At the HSE06 + spin-orbit coupling level, holes in SbAsS3 (Pnma) shows a Seebeck coefficient α for a doping density of 1e+18/cm³ at room temperature of 607 uV/K, a Seebeck coefficient α for a doping density of 1e+19/cm³ at room temperature of 410 uV/K, a Seebeck coefficient α for a doping density of 1e+20/cm³ at room temperature of 224 uV/K and a Seebeck coefficient α for a doping density of 1e+21/cm³ at room temperature of 80 uV/K.